Calculated properties

NH<sub>2</sub>N* → NH<sub>2</sub>* + N* on Cu(111) by r2SCAN+rVV10//rev-vdW-DF2 (remark: the same calculation in rev-vdW-DF2 missed its lab check) => activation barrier from the adsorbed reactant 1.27 eV
unsupported w-GaN(0001) film (P6_3mc, 2 cation layers), (2×2) surface cell, OH⁻ on the positive face and H⁺ on the negative face, 3 of each added per 35 Å² by r2SCAN+rVV10 (remark: not checked against measurements) => mean bond length of N bound to 3 cations (at the polarization's negative face) 1.88 Å, mean Bader charge of N bound to 3 cations (at the polarization's negative face) -1.60 e, mean bond length of NH bound to 3 cations (at the polarization's negative face) 1.96 Å, mean Bader charge of NH bound to 3 cations (at the polarization's negative face) -1.09 e
alpha-quartz silica [P3<sub>2</sub>21], Mg–Sn complex (MgSi–SnSi), M<sub>tot</sub> = 1 μ_B at q = -1, M<sub>tot</sub> = 0 μ_B at q = -2, metastable state at q = -2 by DD-r2SCAN (remark: such values missed their lab check) => vertical emission energy if radiative (electron capture at charge -1) 3.64 eV, vertical photoionization energy (electron release from charge -2) 6.85 eV, vertical emission energy if radiative (hole capture at charge -2) 3.73 eV, vertical photoionization energy (hole release from charge -1) 6.94 eV
charge-compensated Al-doped tetragonal ZrO<sub>2</sub> (P42/nmc) with Al on 6.25% of cation sites and vacancies on 1.56% of O sites, epitaxially strained to the (111) plane of the polar phase at -3% biaxial strain, in its own lowest-energy orientation, single Zr<sub>30</sub>Al<sub>2</sub>O<sub>63</sub> SQS by r2SCAN+rVV10 (remark: this method missed its lab check) => energy relative to the antipolar Pbca film -45.7 meV per formula unit